tetragonal Al2Fe3Ti (space group No. 123) | r²SCAN | total magnetic moment per atom: 0.32 μ_B/atom
tetragonal Al2Co3Ti5 (space group No. 123), (110) facet, 6.1 Å slab | r²SCAN (remark: doubtful) | work function φ: 4.15 eV
tetragonal As2La2O2PdZn (space group No. 115), neutral V_La, simulation box of 32 atoms | r²SCAN | mean outward NN displacement Δr around the defect: 0.277 Å | maximum atomic displacement in the host lattice: 0.284 Å
Ca2CuZn4Ge3 (space group P-4m2), neutral Cu interstitial, 30-atom cell | HSE06 | DOS within ~0.4 eV of E_F: 0.197 states/eV per atom
rhombohedral Ca2PtRh3 (space group No. 166), Co_Rh, substitution level 1/12 | PET-OMat-S (machine-learned potential) | energy of substitution: 0.68 eV
tetragonal ordered Mg0.2Zn0.8Zr (space group No. 123), (101) facet, 13.0 Å slab | GAM | work function φ: 3.74 eV
Co5Pt4, (110) slab, ≈11-Å-thick layer, film plane {100} in the underlying cubic frame, outermost Co exchanged for Ni | r²SCAN | calculated VBM–CBM gap: 0.00 eV
monoclinic GeN2OTi (space group No. 9) | TM | hole conductivity effective mass (directional harmonic mean): 1.885 mₑ
CrMo, (010) slab, ≈11-Å-thick layer, film plane {110} in the underlying cubic frame, outermost Cr exchanged for Ti | SOGGA | DOS within ~0.2 eV of E_F: 0.850 states/eV per atom
hexagonal CoIr5 (space group No. 189), (10-10) facet, 16.1 Å slab | PBEsol (remark: not the ground state) | average nearest-neighbor distance: 2.588 Å | vertical distance between the film's topmost and bottommost nuclei: 14.57 Å | shortest interatomic distance: 2.518 Å
tetragonal AgPd12Sn3 (space group No. 123), Bi_Sn (site 1 of 2), substitution level 1/6 | HSE06 | DOS within ~0.4 eV of E_F: 0.437 states/eV per atom
cubic F6KRb2Rh (space group No. 225), (110) facet, 12.6 Å slab | HSE06 | E_vac − E_CBM: 1.63 eV
trigonal ordered SnS1.25Te0.75 (space group No. 156) | r2SCAN+D3(BJ)+SOC | DOS within ~0.4 eV of E_F: 0.253 states/eV per atom
monoclinic Se5Ta3Te (space group No. 8) | rVV10 | E_f: -0.66 eV atom⁻¹
monoclinic Ga3Nb4Ta (space group No. 15) | optB88-vdW | DOS within ~0.4 eV of E_F: 0.669 states/eV per atom
trigonal ordered AlP0.25As0.75 (space group No. 156), Si_As (site 2 of 3), substitution level 1/12 | HSE06 | energy of substitution: 2.56 eV